Calculated properties

formula  symmetry  method  elastic constant C33 [GPa]  elastic constant C44 [GPa]  Drude plasma energy (mean over directions) [eV]  Drude plasma energy (in the basal plane) [eV]  Drude plasma energy (along c) [eV]  resistivity times mean free path, ρλ (mean over directions) [10⁻¹⁶ Ω m²]
LaRh2B2N  I4/mmm  DFT-PBEsol  348.1  75.75  4.335  4.205  4.585  19.71